| Formula | Case | Functional | Remark | Result |
|---|---|---|---|---|
| non-crystalline SiO₂ with 4.1 surface OH groups per square nanometer | reaction Mo(CO)6 → Mo(CO)5* + CO at a full inhibitor layer of (dimethylamino)dimethyl(octyl)silane (bound by SiMe2(nOct)(NMe2) + H* → SiC10H23* + C2H7N; 2.8 per nm²), slab cell with a surface area of 1.45 nm² | r²SCAN+rVV10 | an unconfirmed saddle; one patch of a glass that a learned potential made; the slab has a lower form | Bader charge of the reacting O atom at the transition state -1.68 e; Bader charge of the reacting Mo atom at the transition state 1.44 e; Bader charge of the reacting C atom at the transition state 1.16 e |
| aminated (001) surface of monoclinic HfO₂ with bridging NH₂ and OH densities of 3.8 and 3.8 nm⁻², respectively | reaction N-H* + RuO4 → N-RuO3(OH)* (with one of the surface's N pulled off it and onto the Ru in the product's settled form), surface cell area 1.06 nm², p = 10 Pa | transition-state theory on HSE06-D3(BJ)//r²SCAN+rVV10 | r2SCAN+rVV10 missed its lab check on sticking probabilities; includes a rearrangement of the surface; the slab has a lower form | Arrhenius activation energy at 250 °C, relative to the adsorbed state 1.17 eV; log10 of the rate constant from the adsorbed state in s⁻¹ at 250 °C 2.8; log₁₀ of the forward reaction rate per surface site (s⁻¹) at 250 °C, back reaction ignored -5.6 |
| TiN (100), bare | (cyclopentadienyl)tris(dimethylamido)zirconium adsorbed on a full inhibitor layer of butanethiol (bound by BuSH → C4H9S* + ½ H2; 5.6 per nm²), less one molecule per cell,, slab cell with a surface area of 1.78 nm² | r²SCAN+rVV10 | its electronic state is in doubt; the reference layer relaxed to a lower form | d_min(H_molecule–C_inhibitor) 2.61 Å; height of the precursor's Zr relative to the undisturbed layer's topmost non-H atom 3.1 Å; net Bader charge of the adsorbed molecule 0.01 e |
| clean Ru(0001) surface | H2 adsorbed on a full inhibitor layer of N,N-dimethylaniline (bound by PhNMe2 → C8H10N* + ½ H2; 1.9 per nm²), slab cell with a surface area of 1.57 nm² | r²SCAN+rVV10 | - | shortest distance from the molecule's H to the surface's Ru 2.65 Å; net Bader charge of the adsorbed molecule -0.04 e |
| clean W(110) surface | reaction HfCp(NMe2)3 → Hf(C5H5)(NMe2)2* + NMe2* (HfCp(NMe2)3 = (cyclopentadienyl)tris(dimethylamido)hafnium) at a full inhibitor layer of ethanethiol (bound by EtSH → C2H5S* + ½ H2; 6.1 per nm²), surface cell area 1.48 nm², p = 10 Pa | transition-state theory on rev-vdW-DF2//r²SCAN+rVV10 | not checked against measurements; from a constrained structure, not a true saddle; with estimated vibrations | log10 of the rate constant from the adsorbed state in s⁻¹ at 250 °C -47.0 |
| bare Cu(111) | (2,4-dimethylpentadienyl)(ethylcyclopentadienyl)ruthenium adsorbed on a full inhibitor layer of acetylacetone (enol) (bound by Hacac → C5H7O2* + ½ H2; 2.7 per nm²), less one molecule per cell,, 1.48 nm² cell, gas at 10 Pa | transition-state theory on optB88-vdW//r²SCAN+rVV10 | not checked against measurements; with estimated vibrations | log10(θ) at adsorption-desorption equilibrium for the intact molecule, 250 °C, reactions ignored -3.3 |